With HSE06, we obtain for substitutional scandium on the silicon site next to substitutional phosphorus on the carbon site in 4H-SiC (4H polytype, charge +1, spin 1/2, on the quasi-cubic site of C and the quasi-cubic site of Si, about Cs symmetry, nucleus: C with 4 Si at 1.87 to 1.90 Å, 2.77 Å from the atom with the most spin, mean of 2 alike) a ¹³C hyperfine A-tensor eigenvalue closest to zero of 10.3 MHz, a ¹³C hyperfine tensor eigenvalue with the second-largest absolute value of 10.5 MHz, a ¹³C hyperfine tensor eigenvalue with the largest absolute value of 33.1 MHz and a core contribution to A_iso(¹³C) of -8.03 MHz.